DFT results

Ti3W3Al2C4 in P3m1 was studied in r2SCAN, where its E_f equals -0.48 eV per atom.
Within r2SCAN, a (101)-oriented surface of TaRh in P4/mmm (18.2-Å-thick slab) is found to have an electron work function of 4.42 eV.
Within PBEsol, a (100)-oriented surface of CsTlCu2Cl4 in I222 (18.4-Å-thick slab) is found to have an electron affinity of 2.74 eV.
A (010)-oriented surface of V3W2Mo3 in Immm (8.7-Å-thick slab) was studied in HSE06, where its electron work function equals 4.72 eV.
Within SevenNet-l3i5 (machine-learned potential), ScTiAg4 in P4/mmm is found to have a GH of 19.81 GPa, an E_Hill of 55.78 GPa, an elastic modulus C11 of 107.5 GPa, an elastic modulus C12 of 104.7 GPa, an elastic modulus C13 of 89.11 GPa and an elastic modulus C33 of 130.0 GPa.
GeCr2VSe4S2 in P1 was studied in PBEsol+DMFT, where its largest paramagnetic-state d-shell local moment at long times equals 3.094 μB and its largest instantaneous d-shell moment m_inst equals 3.345 μB.
A Ta-for-Al substitution (Ta(Al)) (6-fold site) in delta-Pd2Al3 in P-3m1 (1-in-27 replacement) was studied in HSE06 (remark: doubtful: it includes the strain energy of another functional's geometry), where its substitution energy equals 2.65 eV.
A (110)-oriented surface of Sc4Te4Se in C2/m (11.3-Å-thick slab) was studied in LDA (remark: doubtful: it includes the strain energy of another functional's geometry), where its surface energy γ equals 1.09 J m-2.
Within PBEsol, a (001) thin film of CrRh2 (about 11 Å thick, with vanadium in place of the outermost chromium) is found to have an electron work function of 5.04 eV.
Cu3AgMo2Te8 in F222 was studied in r2SCAN+rVV10, where its calculated bandgap energy equals 0.24 eV.
Within r2SCAN+SOC, a neutral Al-on-La antisite (site 1 of 4) in La9AlSn2 in P4/mmm (24-atom cell) is found to have a near-Fermi-level density of states (DOS, window half-width ≈ 0.4 eV) of 1.076 states/eV per atom.
Within HSE06, a neutral Nb antisite on the Ti site (Nb(Ti)) in TiTa2Nb5 in I4/mmm (32-atom host supercell) is found to have a near-Fermi-level density of states (DOS, window half-width ≈ 0.4 eV) of 1.233 states/eV per atom.
A neutral Ta-on-Pd antisite (site 3 of 4) in MgTa2Pd9 in P4/mmm (24-atom cell) was studied in MS-PBEl, where its near-Fermi-level density of states (DOS, window half-width ≈ 0.4 eV) equals 0.383 states/eV per atom.
Within r2SCAN+rVV10, a (010)-oriented surface of Mg3Se2Te in Cc (13.0-Å-thick slab) (remark: doubtful: it includes the strain energy of another functional's geometry) is found to have a surface energy γ of 0.53 J m-2.
Hf substituting for Nb in Nb2Mo2C3 in C2/m (1 in 8) was studied in PBEsol, where its substitution energy equals -0.81 eV.
Within r2SCAN, a neutral Mg antisite on the Pd site (Mg(Pd)) in MgPdCuO4 in Imma (28-atom host supercell) is found to have a net μ_spin per cell of 6 μB and a largest on-site spin moment of 0.860 μB.
Within r2SCAN, MnFeSi in P-62m is found to have an elastic modulus C13 of 130.5 GPa, an elastic modulus C33 of 188.3 GPa, an elastic modulus C44 of 113.4 GPa, a largest on-site spin moment of 3.231 μB, a ν_VRH of 0.276 and a vL (polycrystal) of 6.609 km s⁻¹.
ZnCd5O6 in P31m was studied in B1WC, where its V/N equals 15.2 A^3/atom.
Within TPSS, the (100) surface of SiGe in C2 (12.3 Å film, hydrogen-capped) is found to have an electron affinity of 3.58 eV.
Within HSE06, a (100)-oriented surface of YRh2B2C in I4/mmm (5.6-Å-thick slab) is found to have a calculated bandgap energy of 0.00 eV.
A 2D sheet of ordered In0.25Ga0.75Se in Cm (thickness 1 layer) was studied in SevenNet-l3i5+D3(BJ) (machine-learned potential), where its E_f equals -0.47 eV per atom.
Zr2TiMoSe8 in C2/m was studied in rVV10, where its lowest zone-center optical phonon frequency (negative if imaginary) equals 66.15 cm-1.
Within GW (G0W0 from r2SCAN), a neutral vacancy on the S sublattice (V(S)) (next to 2 Au) in LaAuS2 in Pc (32-atom host supercell) is found to have a calculated maximum gap around the Fermi energy of 2.934 eV and a calculated E_LUMO − E_HOMO of 2.934 eV.
Within r2SCAN+SOC, a neutral vacancy on the Ta sublattice (V(Ta)) in TaNb2WS8 in P-6m2 (relative to the pure elements, supercell of 48 atoms) (remark: doubtful: it includes the strain energy of another functional's geometry) is found to have a formation energy of 5.75 eV.